Computed values

At the DFT (r2SCAN) level, NaLi2C3 in Imm2 shows a highest zone-center phonon frequency of the computed cell of 1943 cm^-1 and a ΔH_mix relative to LiC (Immm) and NaC (Immm) of 39.60 meV atom⁻¹.

According to r²SCAN+rVV10, a substitutional Cu impurity (CuAu) in gold (Au) (1/27 substitution) has a ΔE_sub of -0.01 eV.

According to DFT (PBEsol), the (001) facet of diantimony trioxide (Sb2O3) in Pccn (5.4 Å thick film) has a surface energy σ of 0.69 J m-2.

According to DFT (r2SCAN), the (010) facet of ordered Ge0.25Si0.75 in Imm2 (6.4 Å thick hydrogen-passivated film) has an E_vac − E_VBM of 4.80 eV.

According to r²SCAN0, F on the O site (FO) (next to 2 Hf) in ordered Hf0.5Zr0.5O2 in P-4m2 (25% F-doped) (remark: doubtful) has a net spin magnetization integrated over the cell of 0.496 μ_B and a largest single-site spin moment (m_max) of 0.358 μ_B.

At the PET-MAD-S 1.6 (machine-learned potential) level, MgPt3N3F3 in Pm shows an enthalpy of formation of -0.56 eV/atom.

At the DFT (r2SCAN) level, a neutral vacancy on the As sublattice (VAs) in a sheet of TaAsBr (36-atom simulation cell) (remark: doubtful) shows a work function φ of 3.88 eV.

At the PBEsol+D3 level, the (010) facet of Mg3ZnCd2Te6 (magnesium zinc cadmium telluride) in Cm (13.6 Å thick film) (remark: doubtful: it includes the strain energy of another functional's geometry) shows a surface energy σ of 0.48 J m-2.

At the HSE06@PBE level, the (110) facet of gallium(III) arsenide (GaAs) (18.3 Å thick film) shows an E_vac − E_VBM of 5.23 eV. Experiment gives it an ionisation energy of 5.56 eV ((110) face).

At the DFT (PBE) level, Ti4CN3 in P4/mmm shows a density of states N(E) averaged over approximately EF ± 0.2 eV of 0.400 states/eV per atom.

According to DFT (PBEsol), tungsten (W) has a density of states N(E) averaged over approximately EF ± 0.4 eV of 0.484 states/eV per atom.

According to DFT (PBEsol), the (11-20) facet of niobium phosphide (NbP) in P-6m2 (8.2 Å thick film) has a mean nearest-neighbor separation of 2.472 Å, a film thickness measured between the outermost atomic centers of 6.535 Å and a minimum atomic pair distance r_min of 2.432 Å.